{"compound": "interstitial C near the interface of nitrided SiO2 on the polar faces of 4H-SiC", "system": "1.2 Å into the amorphous SiO2 from interface 1, the Si face, (0001), of 4H-SiC against nitrided SiO2, bonded to 1 C + 1 H at charge +2, bonded to 1 C + 1 H + 2 Si at charge -2", "method": "HSE06", "remark": "one site in one model; the defect moves or rebonds away from this site; not converged with the cell's size; this method missed its lab check; includes rebonding", "vertical +2-to-+1 level measured from the valence band maximum of 4H-SiC [eV]": 1.76, "structural relaxation energy after vertical charging, q = +2 to q = +1 [eV]": 1.09, "vertical +1-to-+2 level measured from the valence band maximum of 4H-SiC [eV]": -0.38, "structural relaxation energy after vertical charging, q = +1 to q = +2 [eV]": 1.05, "mass-weighted structural difference between the equilibrium geometries in charge states +2 and +1 [amu^½ Å]": 7.5}